DFT results

At the optB86b-vdW level, a HfS<sub>2</sub>-supported PtSSe layer (Se-Pt-S bottom to top) under the AbC AcB → AbC BaC sliding transition (stacking sequence read from the bottom up, capital letters denote anions, lattice-matched by strain) (remark: not checked against measurements; sensitive to the choice of valence shells) shows an areal interlayer binding energy of the AbC AcB stacked bilayer of 21.59 meV Å⁻², a sliding energy barrier per unit cell out of AbC AcB stacking of 22.73 meV per unit cell, an energy barrier per unit area for interlayer sliding away from AbC AcB stacking of 2.005 meV Å⁻², a sliding energy barrier per unit cell out of AbC BaC stacking of 5.68 meV per unit cell and an ideal interlayer shear strength for sliding from AbC AcB stacking of 399 MPa.